1. ordered Si0.5Ge0.5 [P-3m1, No. 164], -4.5% [0001] uniaxial strain: DFT (PBEsol) average transverse strain 0.860 %
2. ordered In0.5Ga0.5AlO3 [R3, No. 146], +1.5% [11-20] uniaxial strain: DFT (PBEsol) average transverse strain -0.418 %
3. Mg2Zn3O5 [R3m], -1% uniaxial strain along [0001]: DFT (PBE) average transverse strain 0.282 %
4. Ruddlesden-Popper O4Sr2Zr [I4/mmm, No. 139], +0.5% [110] uniaxial strain: DFT (r2SCAN) average transverse strain -0.145 %
5. NbTe4W [P-6m2, No. 187], +1.2% [1-100] uniaxial strain: rev-vdW-DF2 average transverse strain -0.313 %
6. CoFe6Pt [P4/mmm, No. 123], -1.2% [110] uniaxial strain: DFT (PBE) average transverse strain 0.451 %
7. CoNi3 [I4/mmm], +1% uniaxial strain along [001]: DFT (PBEsol) average transverse strain -0.349 %
8. NbP [I41md, No. 109], +1.5% [001] uniaxial strain: DFT (PBE) average transverse strain -0.368 %
9. ordered ZnSe0.5Te0.5 [P-4m2, No. 115], +2% [110] uniaxial strain: DFT (PBE) average transverse strain -0.682 %
10. Nb2O5 [Pbam, No. 55], +0.5% [010] uniaxial strain: DFT (r2SCAN) average transverse strain -0.362 %
11. As2CuMn3 [P4mm, No. 99], +3.6% [110] uniaxial strain: DFT (PBEsol) average transverse strain -0.915 %
12. ordered W0.5Mo0.5SSe [P3m1, No. 156], -2% [11-20] uniaxial strain: PBE+D3(BJ) average transverse strain 0.334 %
13. Se4TaW [P-6m2, No. 187], -1.5% [11-20] uniaxial strain: PBE+D3(BJ) average transverse strain 0.370 %
14. FeNi9Pt2 [P4/mmm, No. 123], -2% [001] uniaxial strain: DFT (PBE) average transverse strain 0.778 %
15. LaLiNi [P-62m, No. 189], -2.4% [0001] uniaxial strain: DFT (PBE) average transverse strain 0.985 %
16. Cd2Zn2S3Se [R3m], +3% uniaxial strain along [0001]: DFT (r2SCAN) average transverse strain -0.882 %
17. ordered W0.5Mo0.5Si2 [P4/mmm, No. 123], +1% [110] uniaxial strain: DFT (PBEsol) average transverse strain -0.128 %
18. WC-type NNb, +2% [0001] uniaxial strain: DFT (PBEsol) average transverse strain -0.342 %
19. N2W [P-6m2, No. 187], +2% [1-100] uniaxial strain: DFT (PBEsol) average transverse strain -0.400 %
20. δ3-MoN, -4.5% [0001] uniaxial strain: DFT (PBEsol) average transverse strain 1.729 %
21. NbO6Pb2Sc [Pmm2, No. 25], +0.8% [010] uniaxial strain: DFT (r2SCAN) average transverse strain -0.287 %
22. SnGeSi6 [P-42m], +1.5% uniaxial strain along [110]: DFT (PBE) average transverse strain -0.311 %
23. ScAlN2 [P3m1], -0.75% uniaxial strain along [0001]: DFT (r2SCAN) average transverse strain 0.246 %
24. Ba2TiSnO6 [P4mm], +1.5% uniaxial strain along [110]: DFT (PBEsol) average transverse strain -0.415 %